{"formula": "zinc-blende BAs", "case": "complex formed by the hydrogen interstitial and an arsenic-on-boron antisite defect, q = -1, C3v", "xc": "RPBE at r²SCAN's lattice", "length of the H–As bond at the defect center in a supercell of 64 lattice sites with single-k-point sampling [Å]": 1.621}